formula, case, functional, remark, result
monoclinic gallium oxide, "Ta substitutional on Ga (Ta_Ga), octahedral Ga site, charge +2", HSE, -, Ta–O distance (5th to 6th nearest O atoms) 2.07 Å; radial spring constant between tantalum and the 5th to 6th closest oxygen atoms 4.1 eV/Å²
amorphous Si3N4, "one He atom, at one cell's lowest site, centred 2.7 Å from the nearest atom of the undisturbed glass, closest contact He to N 2.72 Å, at rest", r2SCAN+rVV10, a learned potential made the glass, "highest harmonic vibrational wavenumber of the guest in the rigid glass 290 cm⁻¹; guest harm. vib. freq. (2nd highest, glass fixed) 220 cm⁻¹; harmonic vibrational frequency of the guest's 3rd highest mode with the glass atoms frozen 210 cm⁻¹"